{"formula": "Ga5N2As2Sb", "sg": "R3m", "case": "+1% biaxial strain in the (0001) plane", "xc": "DFT (r2SCAN)", "volume [Å³/atom]": 19.3}
{"formula": "CdAs2", "sg": "I4122", "case": "-3% biaxial strain in the (001) plane", "xc": "PBE0", "theoretical smallest direct gap [eV]": 1.949}
{"formula": "TiSi2-type titanium digermanide", "xc": "DFT-LDA", "remark": "without LO-TO splitting", "highest zone-center phonon [cm-1]": 323}
{"formula": "ScNbO4 (scandium niobate)", "sg": "C2/m", "xc": "r2SCAN+D3(BJ)-ATM", "remark": "doubtful", "hole mass (harmonic mean over directions) [m_e]": 5.633}
{"formula": "TaNb3Se2", "sg": "P4mm", "xc": "r2SCAN+D3(BJ)", "volume [Å³/atom]": 18.7}
{"formula": "AlGaSb2O8", "sg": "P2", "case": "+1% biaxial strain in the (001) plane, other dimensions held", "xc": "DFT (PBEsol)", "energy relative to the unstrained cell [meV/atom]": 2.922, "mean in-plane stress, positive in tension [GPa]": 4.407}
{"formula": "ZrW2S2Se4", "sg": "P-3m1", "xc": "optB88-vdW", "elastic constant C33 [GPa]": 44.61, "elastic constant C44 [GPa]": 14.64, "Poisson's ratio (Hill average)": 0.222}
{"formula": "KLaTi2O6", "sg": "C2/m", "xc": "r2SCAN+D3(BJ)-ATM", "theoretical band gap [eV]": 3.98}
{"formula": "ZrInSb2", "sg": "Amm2", "xc": "DFT (PBEsol)", "Poisson's ratio (Hill average)": 0.282, "longitudinal speed of sound in a polycrystal [km/s]": 4.179, "transverse speed of sound in a polycrystal [km/s]": 2.304, "elastic Debye temperature [K]": 264.4}
{"formula": "FePt2Ni", "sg": "P4/mmm", "xc": "TM", "density of states within about 0.2 eV of the Fermi level [states/eV per atom]": 0.743, "mean Fermi velocity [10⁵ m/s]": 3.923, "spin polarisation near the Fermi level [%]": -56.74, "largest spin moment on one atom [μB]": 3.199}
{"formula": "Ga2NAs", "sg": "P3m1", "case": "+1% biaxial strain in the (0001) plane", "xc": "DFT (r2SCAN)", "strain normal to the (0001) plane [%]": -0.457}
{"formula": "PtPbBiO6", "sg": "P312", "xc": "MACE-MPA-0 (machine-learned potential)", "volume [Å³/atom]": 14.9}